Simulation summary

We ran r2SCAN on a (211)-oriented Al2SnO4 surface [Ama2, No. 40] and found that its surface formation energy is 1.2 J m-2.

When Cu2ZnSiSe2S2 [C2, No. 5] is calculated with r2SCAN, the formation energy per atom is -0.6 eV per atom.

When a (0001)-oriented Hf2NbMn8Al surface [P3m1, No. 156] is calculated with r2SCAN, the surface formation energy is 1.9 J m-2.

We ran r2SCAN on HfNi4P2 [P4_2/mnm, No. 136] (no spin) and found that its density is 9.46 g/cc, its cohesive energy (E_coh) is 5.34 eV per atom and its electronic DOS g(EF) is 0.774 per eV per atom.

In the lab, LaScO3 (Pnma) shows a density of 5.786 g/cm³ (perovskite, from unit-cell volume). We ran r2SCAN on orthorhombic LaScO3 [Pnma, No. 62] and found that its density is 5.78 g/cc, its ΔE vs. competing phases is -63 meV/atom and its cohesive energy (E_coh) is 7.13 eV per atom.

When In4Sb3P [Pmm2, No. 25] is calculated with HSE06, the valence-band Nv*K* at the HSE06 level is 0.9, the mh* in the lightest direction (HSE06) is 0.08 m₀, the largest principal hole effective mass (HSE06) is 0.82 m₀, the HSE06 minimum direct VB1–VB2 splitting near the VBM is 0.13 eV, the assured valence-band Fermi surface complexity factor Nv*K* from HSE06 is 0.9 and the assured hole DOS mass mdh calculated with the HSE06 hybrid functional is 0.18 m₀.

When Cu7AuIn8S16 [I-4, No. 82] (no spin) is calculated with r2SCANh, the calculated band-gap energy is 1.0 eV.

We ran r2SCAN on Bi14CrO24 [P1] and found that its magnetic moment is 0.0 μB/atom.